Formula; Space group; System; Theory; Remark; Theoretical band-gap energy [eV]; measured
NiAlGe (nickel aluminum germanide); F4̄3m; -; HSE06; -; 0.00; -
SrPtWO₆ (strontium platinum tungsten oxide); P312; (112̄0) surface, 7.9 Å film; HSE06; doubtful: a missing or small moment may come from starting with too little spin, or none; 1.61; -
intermetallic Co₂RhPd₁₂; C2/m; -; HSE06; -; 0.00; -
intermetallic V₅Al₂; C2/m; (100) surface, 4.6 Å film; HSE06; -; 0.00; -
intermetallic Mg₂ZrPb; P4/mmm; -; HSE06; -; 0.00; -
zirconium oxide; Pca2₁; (110) surface, 3.6 Å film; HSE06; -; 4.96; bulk ZrO2 (phase not stated): band gap 5.6 eV
Na4InBr5; -; (100) film, about 14 Å thick ({310} on the underlying cubic axes), with Li for the outermost Na; optB88-vdW; -; 2.31; -
Ni3Sn2Sb; Cmcm; (110) surface, 17.7 Å film; HSE06; -; 0.00; -
intermetallic Ta₃NbNi₁₆Al₄; P4̄3m; -; HSE06; -; 0.00; -
MgBi₂F₁₂ (magnesium bismuth fluoride); P1̄; 2D form, 2 layers; HSE12s; -; 5.38; -
intermetallic CoAg; P3̄m1; (101̄0) surface, 7.0 Å film; HSE06; -; 0.00; -
Sr₆AlGaO₂ (strontium aluminum gallium oxide); Fm3̄m; -; PBEsol; -; 0.00; -
CdHgSe₇TeZn₆; Cm; -; r²SCAN; -; 0.93; -
intermetallic VNi; P4/mmm; (110) surface, 7.0 Å film; LDA; -; 0.00; -
Mg₂Sc₂MnS₆ (magnesium scandium manganese sulfide); -; slab model of the (110) surface, about 10 Å thick (on the ordered crystal's own axes); PBEsol; -; 0.67; -
Ca₃NSb₂Sc; Immm; -; PBEsol; -; 0.00; -